Computed values

Within PW6B95-D3(BJ)//ωB97X-D3(BJ), gas-phase ligand exchange between NbF$_{5}$ and AlI$_{3}$ to form NbF$_{4}$I and AlFI$_{2}$ (remark: not checked against measurements) is found to have a reaction enthalpy ΔH$_{r}$ (298 K) of 6.8 kJ/mol. antipolar orthorhombic (Pbca) HfO2 with Ca on 9.38% of the cation sites and compensating vacancies on 4.69% of the O sites (stress-free, one quasi-random Hf29Ca3O61 cell) was studied in r2SCAN+rVV10, where its average volume per cation equals 33.43 Å³. S on Si's site in zinc-blende SiGe in F-43m (an ordered alloy, charge +2, Td symmetry) was studied in PBEsol at r2SCAN's lattice, where its average S–Ge bond length (4 bonds of the defect S, 64-site supercell, single k-point) equals 2.508 Å. the reaction cyclo[CCCHCHCH]* → CHCHCHCC* on Al-terminated RuAl(100) was studied in optB88-vdW//rev-vdW-DF2 (remark: not checked against measurements), where its ΔE$_{r}$ (each adsorbed species calculated separately) equals 1.26 eV. An O atom (bonded to 1 In and 2 Ga; 3.18 Å from the defect) at an O vacancy (charge +2; the missing O was bonded to 1 In, 1 Ga and 1 Zn; nearest metals In at 2.3 Å, Zn at 2.5 Å, Ga at 2.7 Å, In at 3.4 Å and In at 3.5 Å) in amorphous phase of In-Ga-Zn-O with 1:1:4 cation stoichiometry was studied in HSE06 on r2SCAN geometries (remark: such values missed their lab check; a learned potential made the glass), where its C_Q (e²qQ/h) of ¹⁷O equals 4.85 MHz. Within ωB97M-V/C-PCM//B3LYP-D4, aqueous W-O scission with NH$_{3}$ as the etching species (WO$_{2}$(OH)-OWO$_{2}$OH cluster for WO$_{3}$) (3 further explicit waters, etchant at 1 mol/L, a path on which the metal first binds the new group) (remark: this method missed its lab check; includes the metal's uptake of water; the metal may hold too few waters; forms with a further bridge, which can be much lower, were left out) is found to have a reactant-complex free energy at 25 °C, referenced to the free reactants of -53.1 kJ/mol, a free energy of TS1 (W–N formation with H transfer) relative to the isolated reactants at 25 °C of 14.5 kJ/mol, a free energy at 25 °C of the intermediate with the bond unbroken and a new non-aqua ligand on the metal centre, relative to the isolated reactants of -83.8 kJ/mol, a G$_{rel}$(TS2) at 25 °C (W–O bond rupture, isolated reactants = 0) of -17.4 kJ/mol and a relative free energy of the product complex (PC) at 25 °C, with the sum of the isolated reactants set to zero of -54.6 kJ/mol. Within r2SCAN-D4//PBE0-D3(BJ), the gas-phase reaction Al(CH3O)Cl2 → AlHCl2 + HCHO (remark: not checked against measurements) is found to have a heat of reaction, ΔH, at 298 K of 220.8 kJ/mol. Within rev-vdW-DF2//PBE0-D3(BJ), the gas-phase reaction Al(N(CH3)2)2(CH3O) → AlH(N(CH3)2)(CH3O) + CH3NCH2 (remark: not checked against measurements) is found to have a heat of reaction, ΔH, at 298 K of 148.3 kJ/mol. HCl-mediated Si–N bond cleavage in the Si(OH)$_{3}$-NH$_{2}$ cluster model of SiN_x in water (3 further explicit waters, etchant at 1 mol/L, its parts already together, associative path) was studied in B3LYP-D4/C-PCM (remark: this method missed its lab check; ωB97M-V's Si-N barriers are far below those from measured etch rates), where its increase in Gibbs energy at 25 °C across the pair of points setting the barrier in ωB97M-V equals 60.6 kJ/mol. Within r²SCAN, TiSi2 in Fddd (C54 structure, axes b < a < c, in tension along [101], other stresses relaxed) is found to have an effective elastic modulus of the slowest sound wave at tensile strain ε = 15% of 16.4 GPa. Within r²SCAN, LiNi$_{2}$Sn intermetallic in Fm$\bar{3}$m, No. 225 (r2SCAN structure) (remark: the lattice has imaginary phonons at 295 K in one or more functionals) is found to have a ballistic conductance per unit area across the (001) plane of 1.00 ×10¹⁵ S/m², a ballistic conductance per unit area across the (110) plane of 1.02 ×10¹⁵ S/m² and a ballistic conductance per unit area across the (111) plane of 1.05 ×10¹⁵ S/m². Within r2SCAN+rVV10, the reaction Al* + 3 F* + 3 CH3OH(g) → Al vacancy + Al(OCH3)3(g) + 3 HF(g) at a top Al atom (originally bonded to 3 O and 3 F) on fluorinated α-Al2O3(0001), with 15.3 F per nm² (1.37 nm² cell) (remark: this method missed its lab check on which materials etch) is found to have an energy of the overall reaction per atom removed of 6.41 eV.